Simulation summary

Co$_3$Sn$_7$ (Im$\bar{3}$m) by r²SCAN => perceptual lightness L* 80, CIE 1976 a* coordinate 0.00, CIE b* 2, CIELAB chroma C* 2
Tm$_5$S$_7$ (C2/m) by r²SCAN => perceptual lightness L* 45, CIE 1976 a* coordinate 2, CIE b* -9, CIELAB chroma C* 9
SrCu$_2$Si (Cmcm) by r²SCAN => perceptual lightness L* 76, CIE 1976 a* coordinate 4, CIE b* -2, CIELAB chroma C* 5
RuPt (P4/nmm) by r²SCAN => perceptual lightness L* 91, CIE 1976 a* coordinate 0.00, CIE b* 3, CIELAB chroma C* 3
Mg$_5$Zn$_2$In$_4$ (Pbam) by r²SCAN => perceptual lightness L* 92, CIE 1976 a* coordinate 2, CIE b* -1, CIELAB chroma C* 3
CaZn17Al (R3m) by r²SCAN => perceptual lightness L* 91, CIE 1976 a* coordinate -1, CIE b* 0.00, CIELAB chroma C* 1
Ti$_2$RhPtAl$_2$ (P$\bar{6}$m2) by r²SCAN => perceptual lightness L* 80, CIE 1976 a* coordinate 1, CIE b* 2, CIELAB chroma C* 2
Mg5PdAg4 (P4/mmm) by r²SCAN => perceptual lightness L* 88, CIE 1976 a* coordinate 0.00, CIE b* -2, CIELAB chroma C* 2
Sr3Fe2SnO9 (P-3m1) by r²SCAN+U => perceptual lightness L* 44, CIE 1976 a* coordinate 12, CIE b* -15, CIELAB chroma C* 19
BaScBi$_2$ (C2/m) by r²SCAN+rVV10 => perceptual lightness L* 71, CIE 1976 a* coordinate -2, CIE b* 5, CIELAB chroma C* 5
Ag2PdGeSe4 (I-4) by r²SCAN+rVV10 => perceptual lightness L* 53, CIE 1976 a* coordinate 3, CIE b* 1, CIELAB chroma C* 3
TiPtAl (P$\bar{6}$2m) by r²SCAN => perceptual lightness L* 80, CIE 1976 a* coordinate -1, CIE b* 1, CIELAB chroma C* 1